Simulation summary

RPBE on r2SCAN geometries gives Li on Cu's site in amorphous Cu50Ta50 (mean over sites) (remark: not checked against measurements; a learned potential made the glass; only 1 site gave a value; sites were chosen for an easy hop of the host's atom) a barrier to hop into a neighbouring Cu vacancy of 0.53 eV.